* YKSe2 (P-3m1), on the lattice of YAgSe2: r2SCAN theoretical band gap 2.22 eV
* CaCo2Si2 (I4/mmm), -2.4% biaxial strain in the (001) plane: HSE06 theoretical band gap 0.00 eV
* AgCa₂NRh (P4/mmm): r2SCAN theoretical band gap 0.00 eV
* Tl2SeSO5 (P1): r2SCAN theoretical band gap 3.29 eV
* FeNi₄ (Immm), +3% equibiaxial strain in (100): r2SCAN theoretical band gap 0.00 eV
* Ag₂AlInS₂Se₂ (P1): PBEsol theoretical band gap 0.71 eV
* BePb₃S₄ (I4̄2m): HSE06 theoretical band gap 0.85 eV
* Ba4C3F (Pm-3m): PBEsol theoretical band gap 0.00 eV